Computed values

rVV10 run on orthorhombic BaYPd2Al4 (#38) finished: density of states within about 0.2 eV of the Fermi level = 0.587 states/eV per atom
MS2 run on tetragonal Ti2SiSb3 (#115) finished: density of states within about 0.2 eV of the Fermi level = 0.365 states/eV per atom
PBEsol run on cubic ScCu4Zn (#216) finished: density of states within about 0.2 eV of the Fermi level = 0.511 states/eV per atom, shear modulus (Hill average) = 57.95 GPa, Young's modulus (Hill average) = 151.9 GPa, elastic constant C11 = 192.3 GPa, elastic constant C12 = 104.0 GPa, elastic constant C44 = 69.48 GPa
HSE06 run on tetragonal CdGeSe2 (#123) finished: density of states within about 0.2 eV of the Fermi level = 0.065 states/eV per atom, shear modulus (Hill average) = 37.13 GPa, Young's modulus (Hill average) = 93.89 GPa, elastic constant C11 = 114.0 GPa, elastic constant C12 = 55.15 GPa, elastic constant C13 = 28.77 GPa
r²SCAN run on ZnScS2 (R-3m) finished: density of states within about 0.2 eV of the Fermi level = 0.573 states/eV per atom, mean Fermi velocity = 2.929 10⁵ m/s, Drude plasma energy (mean over directions) = 2.981 eV, Drude plasma energy (in the basal plane) = 2.811 eV, Drude plasma energy (along c) = 3.296 eV, resistivity times mean free path, ρλ (mean over directions) = 18.71 10⁻¹⁶ Ω m²
HSE06 run on rhombohedral ordered ScZn0.75Mg0.25 (#166) finished: density of states within about 0.2 eV of the Fermi level = 0.534 states/eV per atom
LAK run on hexagonal Hf2GeN (#194), -1.2% equibiaxial strain in (0001) finished: density of states within about 0.2 eV of the Fermi level = 0.325 states/eV per atom, energy relative to the unstrained cell = 3.242 meV/atom, mean in-plane stress, positive in tension = -2.801 GPa
PBEsol run on cubic HfNbCr4 (#216), -1.5% equibiaxial strain in (110) finished: density of states within about 0.2 eV of the Fermi level = 0.635 states/eV per atom, energy relative to the unstrained cell = 6.980 meV/atom, mean in-plane stress, positive in tension = -5.383 GPa
AM05 run on tetragonal HfMoCu (#129) finished: density of states within about 0.2 eV of the Fermi level = 0.450 states/eV per atom
PBEsol run on hexagonal AgGa (#187) finished: density of states within about 0.2 eV of the Fermi level = 0.266 states/eV per atom, mean Fermi velocity = 10.98 10⁵ m/s, shear modulus (Hill average) = 25.18 GPa, Young's modulus (Hill average) = 69.42 GPa, elastic constant C11 = 124.7 GPa, elastic constant C12 = 80.41 GPa
rev-vdW-DF2 run on TiMnTe4 (P-3m1), at 1.5 GPa finished: density of states within about 0.2 eV of the Fermi level = 0.630 states/eV per atom, spin polarisation near the Fermi level = -20.75 %, largest spin moment on one atom = 2.861 μB
r²SCAN run on Y2CuGa (Fm-3m) finished: density of states within about 0.2 eV of the Fermi level = 0.621 states/eV per atom, mean Fermi velocity = 3.233 10⁵ m/s
PBEsol run on trigonal Rh2Ga2Ge (#164) finished: density of states within about 0.2 eV of the Fermi level = 0.523 states/eV per atom, shear modulus (Hill average) = 48.09 GPa, Young's modulus (Hill average) = 131.0 GPa, elastic constant C11 = 217.0 GPa, elastic constant C12 = 118.9 GPa, elastic constant C13 = 130.5 GPa
MN15-L run on tetragonal TaRu2Sb (#123) finished: density of states within about 0.2 eV of the Fermi level = 0.866 states/eV per atom, mean Fermi velocity = 3.809 10⁵ m/s
WC run on B2 PdAl (#221) finished: density of states within about 0.2 eV of the Fermi level = 0.312 states/eV per atom, mean Fermi velocity = 10.08 10⁵ m/s
r2SCAN+D3(BJ)-ATM run on tetragonal ScPdCuGe2 (#119), -3.6% equibiaxial strain in (001), other strain components zero finished: density of states within about 0.2 eV of the Fermi level = 0.331 states/eV per atom, energy relative to the unstrained cell = 38.15 meV/atom, mean in-plane stress, positive in tension = -11.40 GPa
r2SCAN+SOC run on tetragonal LaScGa2 (#123), -1% strain applied along the [001] axis finished: density of states within about 0.2 eV of the Fermi level = 0.564 states/eV per atom, mean Fermi velocity = 4.093 10⁵ m/s, energy relative to the unstrained cell = 0.696 meV/atom, uniaxial stress, positive in tension = -0.914 GPa
rVV10 run on trigonal SnSeTe (#164), -1.5% equibiaxial strain in (0001) finished: density of states within about 0.2 eV of the Fermi level = 0.644 states/eV per atom, energy relative to the unstrained cell = 1.226 meV/atom, mean in-plane stress, positive in tension = -0.431 GPa
LDA run on rhombohedral HgAs4Sb4S (#160) finished: density of states within about 0.2 eV of the Fermi level = 0.240 states/eV per atom
WC run on orthorhombic NbMo4Si (#38), +2% strain applied along the [001] axis finished: density of states within about 0.2 eV of the Fermi level = 0.828 states/eV per atom
LDA run on tetragonal MoRh6Si (#123) finished: density of states within about 0.2 eV of the Fermi level = 0.651 states/eV per atom
SOGGA11 run on rhombohedral SrAu2Sn (#166) finished: density of states within about 0.2 eV of the Fermi level = 0.371 states/eV per atom, mean Fermi velocity = 8.853 10⁵ m/s
PBEsol+SOC run on tetragonal ScRhAu2 (#123) finished: density of states within about 0.2 eV of the Fermi level = 0.172 states/eV per atom
HSE06 run on rhombohedral Nb2TaMo4 (#160) finished: density of states within about 0.2 eV of the Fermi level = 0.450 states/eV per atom